Compound, Symmetry, Method, Volume [Å³ per atom]
Cd2Zn5Te7, R3m, Stillinger-Weber (force field), 29.9